We ran HSE06+D3(BJ) on orthorhombic HBiSe2O6 in No. 36 (remark: doubtful: it includes the strain energy of another functional's geometry) and found that its formation energy from the elements is -0.91 eV atom⁻¹.
We ran SOGGA on hexagonal Ni2Sn in No. 194 (remark: doubtful: it includes the strain energy of another functional's geometry) and found that its formation energy from the elements is -0.25 eV atom⁻¹.
We ran PET-OMat-S+D3(BJ) (machine-learned potential) on orthorhombic HfZrPd2Ge2 in No. 31 and found that its formation energy from the elements is -0.92 eV atom⁻¹.
When Cs2CuMnCl6 in I4/mmm is calculated with r2SCAN+rVV10 (remark: doubtful: it includes the strain energy of another functional's geometry), the formation energy from the elements is -1.76 eV atom⁻¹.
When hexagonal ScV2B6 in No. 191 is calculated with DFT-HSE06 (remark: doubtful: it includes the strain energy of another functional's geometry), the formation energy from the elements is -0.84 eV atom⁻¹.
When an atomically thin sheet of rhombohedral BaBi2O4 in No. 166 (layer number N = 1) is calculated with r2SCAN+rVV10 (remark: doubtful: it includes the strain energy of another functional's geometry), the formation energy from the elements is -1.78 eV atom⁻¹.
We ran DFT-r2SCAN on orthorhombic Ge2Sn2Se3Te in No. 38 (remark: doubtful: it includes the strain energy of another functional's geometry) and found that its formation energy from the elements is -0.18 eV atom⁻¹.
We ran DFT-HSE06 on tetragonal CaNi4Sb2 in No. 136 (remark: doubtful: it includes the strain energy of another functional's geometry) and found that its formation energy from the elements is -0.34 eV atom⁻¹.